Computed values

Compound; Symmetry; System; Theory; Remark; Result
MgCaSi3; Pmn21, #31; -; TM; -; atomic volume 21.9 Å^3/atom
In2Al2As3Bi; R3m, #160; -; PBEsol; without LO-TO splitting; top zone-centre optical mode 336 cm^-1
Sn4S3Se3Te2; P3m1, #156; -; rVV10; -; atomic volume 27.0 Å^3/atom
GaBr2I; P63/mmc, #194; -1.5% (11-20) biaxial strain; PBEsol; without LO-TO splitting; top zone-centre optical mode 203 cm^-1
AlBiO3; C2/m; +1% biaxial strain in the (001) plane; HSE06; -; "maximum distance from O to its first-shell neighbors 2.074 angstrom; strain along the (001) plane normal -0.828 %"
VWTa2P4; P-6m2, #187; -; AM05; doubtful: it includes the strain energy of another functional's geometry; formation energy -0.85 eV atom⁻¹
SnHfS4; P3m1, #156; -0.75% (0001) biaxial strain; vdW-DF-C09; -; theoretical Eg (direct) 1.579 eV
HfPdCu; I4mm; -; HSE06; -; theoretical band gap 0.00 eV
In2TeS; P1, #1; -; SevenNet-l3i5+D3(BJ) (machine-learned potential); -; atomic volume 29.2 Å^3/atom
LaAuO2; R-3m; -; r2SCAN; -; "lowest zone-centre optic mode frequency (negative when imaginary) 82.32 cm^-1; orientationally averaged electronic relative permittivity εr,∞ 4.750; mean long-wavelength refractive index 2.179; optical anisotropy Δn (ne − no) -0.020"
PbCs2Cl3I; I4mm, #107; -; LDA; doubtful; "orientationally averaged electronic relative permittivity εr,∞ 3.498; mean long-wavelength refractive index 1.870"
K2CaCdSb2; P-4m2; -; r²SCAN+rVV10; -; theoretical Eg (direct) 1.065 eV